Calculated properties

formula & space group & system & method & result \\
\hline
(100)-oriented alpha-cristobalite GeO$_2$ surface & #92 & 7.4 Å film & PBE & ionization energy 7.60 eV \\
(110)-oriented B3 AlP surface & - & 9.7 Å film & PBE & CBM depth below vacuum 4.67 eV \\
(10$\bar{1}$0)-oriented LaYO$_3$ surface & #155 & 3.5 Å film & PBEsol & E$_{surf}$ 0.72 J/m2 \\
Hf$_2$TiSnS$_8$ & #6 & - & HSE03 & calculated lowest direct band-gap energy E$_{dir}$ 1.239 eV \\